{"formula": "ordered Sn0.375Ge0.625S0.25Se0.5Te0.25", "sg": "I4mm", "xc": "PET-OMat-S (machine-learned potential)", "atomic volume [A^3/atom]": 26.4}
{"formula": "ZnGeO3", "sg": "Pnma", "case": "(100) surface, 5.1 Å film", "xc": "DFT-PBEsol", "conduction band minimum below the vacuum level [eV]": 5.02}
{"formula": "AgY5", "sg": "P4/mmm", "xc": "PET-MAD-S 1.6 (machine-learned potential)", "bulk elastic modulus [GPa]": 42}
{"formula": "InGaAl8As8Sb2", "sg": "Pm", "xc": "DFT-HSE06", "atomic volume [A^3/atom]": 24.6}
{"formula": "1T-titanium(IV) selenide", "sg": "P-3m1", "case": "tellurium incorporated on the titanium sublattice (TeTi), 1 in 9", "xc": "vdW-DF2", "remark": "doubtful: it includes the strain energy of another functional's geometry", "energy of substitution [eV]": 4.42}
{"formula": "TaCsP2O8", "sg": "C2/m", "xc": "DFT-HSE06", "cell length a [Å]": 8.862, "b-axis length [Å]": 5.225, "lattice constant c [Å]": 9.009, "theoretical density [g/cm^3]": 4.013, "⟨dNN⟩ [Å]": 1.694, "conventional unit-cell parameter β [deg]": 92.16}
{"formula": "Ca2PdH4", "sg": "I4/mmm", "case": "(100) surface, 7.0 Å film", "xc": "DFT-PBEsol", "ionization energy [eV]": 3.33}
{"formula": "Sn3Pd3Mg2", "sg": "P6_3/mcm", "case": "(11-20) slab, 7.9 Å film", "xc": "BLYP", "remark": "doubtful", "DOS within ~0.2 eV of EF [states/eV per atom]": 0.536}
{"formula": "ordered Ga0.8Al0.2Sb", "sg": "I-4m2", "case": "selenium incorporated on the antimony sublattice (SeSb) (site 1 of 3), 1 in 15", "xc": "DFT-PBEsol", "calculated electronic gap between occupied and empty levels [eV]": 0.000}
{"formula": "In5AlAs6", "sg": "P3m1", "case": "neutral Al-on-As antisite (site 4 of 6), 36-atom cell", "xc": "DFT-r2SCAN", "calculated electronic gap between occupied and empty levels [eV]": 0.000}
{"formula": "ReVWMoS8", "sg": "Cm", "xc": "r²SCAN+D3(BJ)", "harmonic mean of the directional hole effective masses [m0]": 0.808, "ΔH_mix relative to W2VReS8 (Imm2) and Mo2VReS8 (Imm2) [meV/atom]": -1.110}
{"formula": "La₆OsI₁₀", "sg": "No. 2", "case": "neutral osmium antisite on the iodine site (site 4 of 5), 34-atom cell, from the pure elements", "xc": "PET-OMat-S+D3(BJ) (machine-learned potential)", "energy of formation [eV]": 5.29}
{"formula": "ordered Mg0.5Zn0.5O", "sg": "I4_1/amd", "case": "(001) slab, 10.6 Å film", "xc": "PBEsol+D3(BJ)", "remark": "doubtful: it includes the strain energy of another functional's geometry", "surface formation energy [J/m^2]": 1.35}
{"formula": "NiCo3Mn4", "sg": "P4/mmm", "xc": "DFT (LDA)", "DOS within ~0.2 eV of EF [states/eV per atom]": 0.812, "spin polarization around the Fermi energy [%]": 66.65, "largest local spin magnetic moment μ_spin [μ_B]": 3.405}
{"formula": "Co2TiSe3", "sg": "P2_1/m", "xc": "r²SCAN+rVV10", "DOS within ~0.4 eV of EF [states/eV per atom]": 0.397, "spin polarization around the Fermi energy [%]": -69.37, "largest local spin magnetic moment μ_spin [μ_B]": 1.859}
{"formula": "BaTiF6", "case": "(11-20) film, about 7 Å thick, with H for the outermost F", "xc": "DFT-HSE06", "calculated direct band gap [eV]": 4.354}